DFT (LDA) predicts that a sheet of Mo2S2SeTe (+2.4% biaxial strain in its plane) (remark: doubtful) has a valence band maximum below the vacuum level of 5.91 eV.
DFT-HSE06 gives a nanosheet of ZrS$_{2}$ a valence band maximum below the vacuum level of 7.06 eV.
DFT-PBEsol predicts that a nanosheet of InGa$_{2}$TeSe$_{2}$ (+3% uniaxial strain in its plane, at right angles to a shortest lattice vector, other dimensions held) (remark: doubtful) has a valence band maximum below the vacuum level of 5.21 eV.
vdW-DF-cx gives a nanosheet of Ge$_{2}$SeTe (-0.75% biaxial strain in its plane) (remark: doubtful) a valence band maximum below the vacuum level of 4.32 eV.
HSE03 predicts that a nanosheet of Pt$_{2}$SSe$_{3}$ (remark: doubtful) has a valence band maximum below the vacuum level of 6.39 eV.
SCAN gives a nanosheet of HfSn$_{2}$S$_{6}$ a valence band maximum below the vacuum level of 6.99 eV.
DFT-r2SCAN predicts that a nanosheet of In$_{3}$GaTe$_{4}$ (+1.5% uniaxial strain along a shortest lattice vector) (remark: doubtful) has a valence band maximum below the vacuum level of 5.61 eV.
MS2 predicts that a nanosheet of ordered GaTe0.25Se0.25S0.5 (uniaxial strain εxx = +1.5%, x ∥ shortest lattice vector) (remark: doubtful) has a valence band maximum below the vacuum level of 5.84 eV.
r2SCAN+rVV10 gives a nanosheet of ZrSnS$_{2}$Se$_{2}$ (remark: doubtful) a valence band maximum below the vacuum level of 6.44 eV.
DFT (LDA) predicts that a nanosheet of CdCl$_{2}$ has a valence band maximum below the vacuum level of 8.15 eV.
DFT-r2SCAN predicts that a nanosheet of CdI$_{2}$ has a valence band maximum below the vacuum level of 6.69 eV.
HSE06@PBE gives a sheet of SnS2 (+1.2% biaxial strain in its plane) a valence band maximum below the vacuum level of 7.45 eV.